DFT results

[r2SCAN+rVV10] interface between Ta(110) and Sr-terminated orthorhombic perovskite-type SrZrO3(010) (remark: this method failed a lab check: a work of adhesion's change between two substrates): work of interfacial separation per unit area = 1.41 J/m^2, adhesion work (no more than twice the surface energy of the metal) = 1.41 J/m^2, Young's contact angle = 120 °
[DFT-r2SCAN] largely disordered VZr on Al2O3, with 2 interfacial O atoms per nm² (remark: a learned potential made the glass): work function Φ of the detached electrode = 3.617 eV, unrelaxed interfacial separation energy per unit area = 3.610 J/m^2
[r2SCAN+rVV10] ML WSe2/Nb(110) interface: unrelaxed separation energy per unit area = 1.388 J/m^2, out-of-plane spacing between the 2D layer and the electrode = 2.445 Å, contact work function = 4.618 eV, sheet-induced vacuum level shift = -0.438 eV
[r2SCAN+rVV10] P-62m SrAs(10-10) on P42/mnm GeO2(110): interface separation energy = 1.49 J/m^2, minimum atom–atom distance between film and substrate = 2.44 Å, interface dipole (ID) = -2.80 eV
[r2SCAN+rVV10 with HSE06 band edges] Ni3Ge(100) (Pm-3m)/Cu2CdGeSe4(001) (I-42m) interface (remark: this method failed a lab check: a barrier's change between two metals on one substrate): φBn = 0.15 eV, φBp = 0.68 eV
[r2SCAN+rVV10 with HSE06 band edges] monolayer GaSe on Nb2CS2 (remark: this method failed a lab check: a barrier's change between two contacts, against spectra): φBn = 2.179 eV, φBp = 0.809 eV
[DFT-r2SCAN] crystalline W on Al2O3 (remark: a learned potential made the glass; this method failed its lab check): effective work function = 4.354 eV
[r2SCAN+rVV10 with HSE06 band edges] CdS(11-20) (P63mc)/HfO2(001) (Pbca) junction: valence band offset ΔEv (positive if lower in HfO2) = 1.96 eV, conduction band offset ΔEc (positive if lower in HfO2) = -1.86 eV
[r2SCAN+rVV10] MoTe2(0001) (P63/mmc) on a SiSe2(010) (Ibam) substrate: interface separation energy = 0.21 J/m^2, minimum atom–atom distance between film and substrate = 3.87 Å, interface dipole (ID) = 0.12 eV
[r2SCAN+rVV10] interface between Zn(0001) and BN(0001) (layered boron nitride type): vertical distance across the interface = 3.52 Å
[r2SCAN+rVV10] ML HfS2/1T-TaS2 interface: unrelaxed separation energy per unit area = 0.259 J/m^2, out-of-plane spacing between the 2D layer and the electrode = 3.253 Å, contact work function = 5.200 eV, sheet-induced vacuum level shift = 0.079 eV
[r2SCAN+rVV10 with HSE06 band edges] RuAl(110) (Pm-3m)/Te2O5(001) (P21) interface (remark: this method failed a lab check: a barrier's change between two metals on one substrate): φBn = 0.61 eV, φBp = 2.73 eV
[r2SCAN+rVV10] IrO2(110) (P42/mnm) on an Ag2SiS3(001) (P21/c) substrate (remark: this method failed a lab check: work of separation): interface separation energy = 0.90 J/m^2
[DFT-r2SCAN] Si(110)/ZrSi interface, with segregated P: interfacial energy γ = 1.16 J/m^2
[HSE06+SOC] InxGa1−xSb (x = 0.5)/InxAl1−xSb (x = 0.1875) heterojunction on a (001) In0.1875Al0.8125Sb substrate: conduction band offset ΔEc (positive if lower in In0.5Ga0.5Sb) = 0.762 eV, valence band offset ΔEv (positive if lower in In0.1875Al0.8125Sb) = 0.439 eV, theoretical Eg(In0.5Ga0.5Sb) = 0.281 eV, theoretical Eg(In0.1875Al0.8125Sb) = 1.482 eV
[HSE06+SOC] MgS/MgS1−xSex (x = 0.1875) heterojunction on a (001) GaAs substrate: conduction band offset ΔEc (positive if lower in MgS) = -0.076 eV, valence band offset ΔEv (positive if lower in MgS0.8125Se0.1875) = -0.352 eV, theoretical Eg(MgS) = 4.534 eV, theoretical Eg(MgS0.8125Se0.1875) = 4.106 eV
[r2SCAN+rVV10 with HSE06 band edges] Li2O(111) (Fm-3m)/MoSe2(0001) (P63/mmc) junction: valence band offset ΔEv (positive if lower in MoSe2) = -0.45 eV, conduction band offset ΔEc (positive if lower in MoSe2) = 4.81 eV
[r2SCAN+rVV10 with HSE06 band edges] NbSe2(0001) (P63/mmc)/Ca2GeO4(101) (Pnma) interface (remark: this method failed a lab check: a barrier's change between two metals on one substrate): φBn = 4.46 eV, φBp = 0.99 eV
[r2SCAN+rVV10] W(110) (Im-3m) on a Ge2ON2(110) (Cmc21) substrate (remark: this method failed a lab check: work of separation): interface separation energy = 2.89 J/m^2
[DFT-r2SCAN] Sb-doped NiSi(010)/Si(001) interface (Sb on Si site), 1.69×10¹⁴ atoms/cm² (remark: an idealized interface; this method failed its lab check): n-SBH shift relative to the undoped interface = -0.22 eV
[r2SCAN+rVV10] Pnma SrSnO3(001) on P-4m2 InGaSb2(100) [zincblende (110)]: interface separation energy = 1.03 J/m^2, minimum atom–atom distance between film and substrate = 1.89 Å, interface dipole (ID) = -0.56 eV
[r2SCAN+rVV10] GaAs(110) (F-43m) on an AlInP2(100) (P-4m2) [zincblende (110)] substrate, lattice match 3: interface separation work (W_sep) = 1.11 J/m^2, d_min across the interface = 2.34 Å, interfacial dipole step Δ_dip = -0.08 eV
[r2SCAN+rVV10] PdCu3(110) (Pm-3m) on a HfPdSn(110) (F-43m) substrate (remark: this method failed a lab check: work of separation): interface separation energy = 3.39 J/m^2
[r2SCAN+rVV10] Co2MnSi(211) (Fm-3m) on a Sn(110) (I41/amd) substrate: interface separation energy = 2.63 J/m^2, minimum atom–atom distance between film and substrate = 2.59 Å, contact potential = -0.21 eV
[r2SCAN+rVV10] ML WSi2N4/Ir(100) interface: unrelaxed separation energy per unit area = 0.534 J/m^2, out-of-plane spacing between the 2D layer and the electrode = 3.185 Å, contact work function = 5.743 eV, sheet-induced vacuum level shift = -1.015 eV
[r2SCAN+rVV10] ML MoS2/Os(0001) interface: unrelaxed separation energy per unit area = 1.627 J/m^2, out-of-plane spacing between the 2D layer and the electrode = 2.321 Å, contact work function = 5.451 eV, sheet-induced vacuum level shift = -0.635 eV
[r2SCAN+rVV10 with HSE06 band edges] La2SiO5(100) (P21/c)/Bi4O7(010) (P-1) junction: valence band offset ΔEv (positive if lower in Bi4O7) = -0.40 eV, conduction band offset ΔEc (positive if lower in Bi4O7) = 3.75 eV
[r2SCAN with HSE06's opening] amorphous SiO2/largely crystalline HfO2 with an oxide layer of 75% Te and 25% Sr (remark: a learned potential made the glass): theoretical VBM-to-CBM gap of the slab = 4.127 eV
[r2SCAN+rVV10] NiO(100) (Fm-3m) on a PbS(100) (Fm-3m) substrate: interface separation energy = 0.94 J/m^2, minimum atom–atom distance between film and substrate = 2.67 Å, interface dipole (ID) = 0.73 eV
[r2SCAN+rVV10] C2/m TiO(20-1) on P4/nmm LaOCl(001): minimum atom–atom distance between film and substrate = 2.71 Å, interface dipole (ID) = -0.07 eV
[r2SCAN with HSE06 band edges] RuSb on GaN(000-1) (remark: this method failed its lab check): φBn = 1.74 eV, φBp = 1.42 eV
[DFT-r2SCAN] crystalline NbTa on amorphous HfSiO4 with 4.5 O/nm² between them (remark: a learned potential made the glass): work function Φ of the detached electrode = 4.634 eV, unrelaxed interfacial separation energy per unit area = 1.681 J/m^2